Computed values

| compound | space group | system | functional | remark | result |
|---|---|---|---|---|---|
| Fe5Al6 | Immm | - | PET-OMat-S (machine-learned potential) | - | formation energy from the elements -0.28 eV atom⁻¹ |
| Sn4GeSi3 | R3m | Al substituting for Sn (site 1 of 4), 1 in 16 | rMS-RPBEl | - | density of states within about 0.4 eV of the Fermi energy 0.172 states/eV per atom |
| FrRb4H5(100) | Immm | 8.5 Å thick | hybrid DFT (HSE06) | - | theoretical minimum direct energy gap 3.184 eV |
| LiSnAs | R-3m | - | TPSS | - | formation energy from the elements -0.42 eV atom⁻¹ |
| Sr6ZrO8 | Fm-3m | - | rSCAN | - | m_e* 0.53 m_0 |
| Ca2RhZn3 | - | slab model of the (10-10) surface, film thickness ~9 Å, plane indexed on the ordered lattice, Ba replacing the outermost Ca atoms | DFT (PBEsol) | - | mean nearest-neighbour distance 2.746 Å; thickness t measured between outermost atomic centres 8.741 Å; first-neighbor distance from a substitutional site to the film's host atoms 3.221 Å |
| Mn3Ge | P63/mmc | Be substituting for Ge, 16.7% Be | PBEsol+DMFT | - | largest local d moment surviving at long times in the paramagnet 1.520 μB; max. instantaneous d moment 2.416 μB |
| Co8N | Fm-3m | point defect P(N), 1/4 substitution | MACE-MPA-0 (machine-learned potential) | - | energy of substitution 0.22 eV |
| Sb2Se5 | C2/m | - | B1WC | - | theoretical band gap 1.39 eV |
| PuOs2Si2 | I4/mmm | (100) surface, 4.1 Å film | PBEsol+SOC | - | vacuum work function 4.45 eV |
| InAl3PAs3(11-20) | R3m | 10.1 Å thick | DFT (LDA) | doubtful: it includes the strain energy of another functional's geometry | surface energy 0.86 J/m^2 |
| ZrCuSi(001) | Pnma | 10.8 Å thick | hybrid DFT (HSE06) | - | theoretical band gap 0.00 eV |
| CaPd4In2 | - | slab model of the (100) surface, slab thickness of about 8 Å, surface indexed in the ordered cell | EV93 | - | vacuum work function 3.70 eV |
| Y3Ru2Al9 | Immm | - | MS1 | - | density of states within about 0.4 eV of the Fermi energy 0.380 states/eV per atom |
| YGa3Al2N6 | P2 | - | DFT (r2SCAN) | - | median optical transition energy E_med 7.369 eV |
| NiC4N2H8O4 | C2/m | freestanding sheet, 2-layer-thick film | PBEsol+DMFT | - | largest local d moment surviving at long times in the paramagnet 1.854 μB; max. instantaneous d moment 1.895 μB |
| HfZr3Sb2As2 | P3m1 | neutral Zr vacancy (site 3 of 3), 32-atom cell | DFT (r2SCAN) | - | density of states within about 0.4 eV of the Fermi energy 0.417 states/eV per atom |
| Nb2W3MoC6 | Pmm2 | - | DFT (PBEsol) | - | B_0 357 GPa |
| In5Ga3 | Fmmm | - | r2SCAN-L | doubtful: the cell and its end members may not have kept one structure | ΔE_mix vs. I4/mmm In and I4/mmm Ga 29.57 meV/atom |
| TiNbCo6 | Fm-3m | Zr substituting for Ti, 1 in 4 | r2SCAN+SOC | - | density of states within about 0.4 eV of the Fermi energy 0.983 states/eV per atom |
| In3GaAl4P8 | P3m1 | - | HISS | - | theoretical max. energy gap near E_F 2.008 eV; theoretical gap between the highest occupied and lowest unoccupied levels 2.008 eV |
| WCo4Al | P-3m1 | - | r2SCAN+rVV10 | - | formation energy from the elements -0.04 eV atom⁻¹ |
| Ba2MgAu | R3m | (11-20) surface, 19.0 Å film | DFT (PBEsol) | - | vacuum work function 2.78 eV |
| ilmenite CdSnO3 | R-3 | neutral C interstitial, 40-atom cell | DFT (r2SCAN) | - | maximum atomic displacement in the host lattice 0.958 Å |
| RuPtNi2 | P4/mmm | - | DFT (LDA) | - | density of states within about 0.2 eV of the Fermi energy 1.137 states/eV per atom |
| RbSr2BiO5 | Immm | (100) surface, 8.5 Å film | hybrid DFT (HSE06) | - | theoretical band gap 2.77 eV |
| TaSi2 | P3212 | Pd substituting for Si, 1 in 18 | DFT (r2SCAN) | - | a-axis lattice constant 4.789 Å; c-axis lattice parameter 6.607 Å; doped-site bond distance d_avg, averaged over the 14 nearest neighbours 2.852 Å; volume change per atom 1.236 % |
| TiV5(100) | Cmmm | 6.4 Å thick | DFT (r2SCAN) | - | surface energy 2.47 J/m^2 |
| Ni6SiS2 | I4mm | (100) surface, 6.9 Å film | hybrid DFT (HSE06) | - | theoretical band gap 0.00 eV |
| CaCu2Si(11-20) | R-3m | 8.1 Å thick | DFT (r2SCAN) | - | surface energy 1.21 J/m^2 |
| Cu3Ge | P63/mmc | - | DFT (r2SCAN) | - | formation energy from the elements 0.02 eV atom⁻¹ |
| TaNb6Ru7(100) | C2/m | 9.2 Å thick | hybrid DFT (HSE06) | - | theoretical band gap 0.00 eV |